DFT results

A Co atom (bonded to 7 C, and to Zr of the surface) of intact adsorbed CoCp(CO)2 on pristine (-111) facet of m-ZrO2 (surface concentration Γ = 0.75 nm⁻²) was studied in r2SCAN+rVV10, where its d_min(Co–C) equals 1.66 angstrom, its Co-C bond length (max) equals 2.11 angstrom, its cobalt–zirconium bond distance to the surface equals 3.34 angstrom and its z − z(top heavy atom of the adsorbate-free surface) equals 1.9 angstrom. Within r2SCAN+rVV10, a Co atom (in C10H9Co2O4; bonded to 3 C and Co, and to 2 Ir of the surface; one of 2 alike) of reacted dicobalt hexacarbonyl tert-butylacetylene (split into C10H9Co2O4 (on Ir), 2 × CO (on Ir) and H (on Ir)) on bare (111)-oriented iridium surface (surface concentration Γ = 0.63 nm⁻²) (remark: other products may be lower) is found to have a d_min(Co–C) of 1.73 angstrom, a Co-C bond length (max) of 1.98 angstrom, a length of the Co–Co bond of 2.43 angstrom, a d_min(Co_ads–Ir_surf) of 2.53 angstrom, a longest adsorbate–surface Co–Ir bond of 2.85 angstrom and a z − z(top heavy atom of the adsorbate-free surface) of 2.2 angstrom.